Calculated properties

crystal & system & functional & remark & log10 of the pseudo-first-order Eyring rate constant per bond in s⁻¹ at 80 °C and 1 mol/L etchant \\
\hline
the aqueous cleavage of the Ge-Cl bond of Ge(OH)3-Cl by OH⁻ & 3 further explicit waters, etchant at 1 mol/L, associative path & LC-ωPBE-D3(BJ)/SMD//B3LYP-D4 & this method missed its lab check; the change with temperature is unreliable & 7.1 \\